Computed values

HSE06 predicts that a complex of a Zn-on-Ga substitution and interstitial Li in wurtzite gallium mononitride [P6_3mc] (global-minimum configuration found for each charge state) (remark: not checked against measurements) has a ΔE^f (q = 0, hydrostatic, ΔV/V_0 = -1.5%) of 108 meV, a ΔE^f (q = 0, hydrostatic, ΔV/V_0 = +1.5%) of -106 meV, a change in defect formation energy at -2% biaxial strain in the (001) plane for charge state 0 of 233 meV, a change in defect formation energy at +2% biaxial strain in the (001) plane for charge state 0 of -230 meV, a ΔE_form (-1% strain, uniaxial stress ∥ [100], q = 0, most stable orientation) of 33 meV and a ΔE_form (+1% strain, uniaxial stress ∥ [100], q = 0, most stable orientation) of -42 meV.
HSE06 gives Bi on Ge's site next to S on Ge's site in diamond-cubic Ge [Fd-3m] (in its lowest form at each charge) a defect relaxation volume in charge state +1 at E_F = E_VBM of 14.8 Å^3, a defect relaxation volume in charge state +1 at E_F = E_CBM of 22.9 Å^3, a slope of defect formation energy vs. (001) biaxial tensile strain, charge state +1, Fermi level at VBM of -87 meV/%, a strain derivative of the defect formation energy for uniaxial stress along [110] (tensile strain positive), charge state +1, E_F at the VBM, minimum over defect orientations of -79 meV/% and a max ∂E_form/∂ε for [110] uniaxial stress, tension positive, maximum taken over orientations, charge state q = +1, ε_F = VBM of -6 meV/%.
r2SCAN+rVV10 predicts that a loss peak (mostly the antisymmetric C-H stretch of CH3 bonded to Si) in the infrared difference spectrum (after less before, reacting groups only, field normal to the surface, 20 cm-1 line width) of the step O-SiMe3* + SiCl4 → O-SiCl3* + SiMe3Cl (earlier: SiMe3(NMe2) binds at O-H and loses NMe2 as HNMe2) on α-cristobalite SiO2(101) with 4.9 single silanols per nm² (1.6 nm² cell) (remark: not checked against measurements; the product may have lower forms) has an integrated IR intensity of a single line as high as the loss peak, per cell of 16 km/mol.
r2SCAN predicts that a complex of an O-on-F substitution and an O-on-F substitution in alpha-calcium difluoride (charge 0, D2h symmetry, local vibrational mode: the 3rd highest of 3) (remark: may lie within the host's longitudinal optical band) has a harmonic wavenumber of 451 1/cm.
HSE06 (partly with r2SCAN force constants) + T-matrix and Boltzmann transport gives a Se-on-N substitution in beta-trisilicon tetranitride (N 2c site on the threefold axis, charge state -1, free-carrier scattering neglected, defect concentration 1 × 10²⁰ cm⁻³, 300 K, RTA) (remark: the same calculation in r2SCAN missed its lab check on dopants that give free carriers; the defect's scattering is probably a little low; may not be converged in the phonon mesh; this method makes the pure crystal's conductivity far too high) a 50% accumulation frequency of the lattice thermal conductivity of 2.6 THz and a cutoff phonon mean free path for 50% accumulation of κ_lat of 440 nm.
r2SCAN with HSE06 band edges gives a Nb substitutional in elemental silicon-I (remark: such peaks were too low in GaN) a PL band maximum ħω_max for radiative capture of a VBM hole in charge state -1 of 0.63 eV.
ωB97M-V/C-PCM//B3LYP-D4 with no outer waters predicts that the reaction [TeF3(OH)] + HF ⇌ [TeF4(H2O)] in aqueous solution (remark: not checked against measurements, and ωB97M-V/SMD's mean absolute error on binding constants is 9.3 log units) has a log10(K_eq) at T = 25 °C of 1.5.
transition-state theory on RPBE with PBEsol's prefactor gives an isolated Rh adatom on Rh(111) with 0.25 ML of Mn substituted into the surface layer (remark: not checked against measurements; the program warned about an electronic state; the added element's arrangement is assumed; only a scale, as the barrier is under 3 kT) a k_hop per path along the easiest direction (T = 400 °C) of 1e+11 s⁻¹.
r2SCAN-D4//ωB97X-D3(BJ) predicts that the gas-phase protolysis Al(OH)Cl2 + H2O → Al(OH)2Cl + HCl has an enthalpy of reaction at 298 K of 17.7 kJ/mol.
RPBE gives Ga at the Mo(110)/TiN(111) coincidence interface with N-terminated TiN (areal solute density 1/0.98 nm⁻², commensurate 14:13 surface cells, θ = 0.8°, ε(TiN) = 0.2%, -2.7%) (remark: the same calculation in r2SCAN missed its lab check; an idealized interface, with no sites tried inside the TiN; the fracture surfaces are metastable) a change in Griffith work of interfacial separation per solute atom (Rice-Wang, negative if embrittling), solute on the TiN fracture surface of -0.98 eV.
r2SCAN gives a complex of a La-on-Al substitution and a Zr-on-Al substitution in alpha-aluminum(III) oxide (global-minimum configuration found for each charge state) (remark: not checked against measurements) a relaxation volume in charge state 0 of 31.1 Å^3.
TASK on r2SCAN geometries predicts that As-doped SnO2 (P42/mnm, 2.08% of Sn sites substituted, 5.7×10²⁰ cm⁻³) (periodically repeated neutral dopants, lattice constants fixed at the undoped r2SCAN values, no SOC) (remark: not checked against measurements) has a penetration of the Fermi level into the rigid conduction band of the undoped host filled with as many electrons of 0.827 eV and a rigid-band DOS at E_F of the host at the same n-type carrier concentration of 1.2e+21 per eV per cm³.
TASK predicts that an As dangling bond (backed by two Ga and one As) with added OH near the interface of Al2O3 on As-terminated GaAs(001) (GaAs side of interface 2 with Al2O3 (lower GaAs(001) face, As-terminated), distance 1.2 Å) (remark: one site in one model; one charge is only metastable; a lower structure may be missing; the passivant also bonds to other atoms; the passivant doesn't stay bonded at the defect; the defect moves or rebonds away from this site; its depth differs with its charge; the same calculation in HSE06 missed its lab check) has an E_t − E_v (0/-2), GaAs of -0.14 eV.
HSE06 ΔSCF on r2SCAN geometries gives a Zn atom (neighbours O at 1.98, 2.02, 2.04 and 2.25 Å; H at 1.85 Å; nearest metal In at 3.09 Å; 1.85 Å from the defect) at an O vacancy holding one H (charge -1; as H on metal; the missing O was bonded to 2 In and 1 Zn; nearest metals In at 1.7 Å, Zn at 1.8 Å, In at 2.6 Å, Zn at 2.8 Å and In at 3.0 Å) in amorphous In-Zn oxide (In:Zn = 1:5) (remark: not checked against measurements; a learned potential made the glass; it may ionize in a larger cell; metals trap two of the electrons, and in HSE06 such forms are almost never as stable as charge +1; without the cell's charged background, about 0.2 eV higher per unit of positive charge) a zinc 2p core-level binding energy minus its mean value in the film without defects of -0.33 eV.
LAK on r2SCAN geometries predicts that an In atom (bonded to 5 O; 3.75 Å from the defect) at interstitial H (charge -1; as H on metal; nearest metals Ga at 1.8 Å, In at 1.9 Å, Ga at 2.2 Å, Ga at 3.2 Å and Ga at 3.3 Å) in a-In–Ga–Zn–O with cation ratio In:Ga:Zn = 1:4:1 (remark: such values missed their lab check, which had only other elements; a learned potential made the glass; usually not the lowest form at this charge; includes a lasting rearrangement of the glass) has a nuclear quadrupole interaction constant C_Q(¹¹⁵In) of 278 MHz.
DLPNO-CCSD(T)/CBS//B3LYP-D4 plus ωB97M-V/SMD solvation predicts that the aqueous cleavage of the Si-B bond of SiF3-BH3⁻ (a cluster model of boron-doped silicon) by OH⁻ (3 further explicit waters, etchant at 1 mol/L, associative path) (remark: this method missed its lab check; continuum solvation is poor at so high a charge) has a ΔG of the reactant complex vs. separated reactants (25 °C) of 41.4 kJ/mol, a free energy of the Si–O bond-forming transition state TS1 relative to the isolated reactants at 25 °C of 71.9 kJ/mol, a Gibbs free energy of the first intermediate (adduct) relative to the separated reactants at 25 °C of 31.8 kJ/mol, a Gibbs free energy change from the isolated reactants to the second transition state (hydrogen transfer) at 25 °C of 119.6 kJ/mol, a ΔG of the second intermediate vs. separated reactants (adduct, 25 °C) of 19.9 kJ/mol and a Gibbs free energy change at 25 °C from the isolated reactants to the third transition state (transfer of hydrogen) of 23.6 kJ/mol.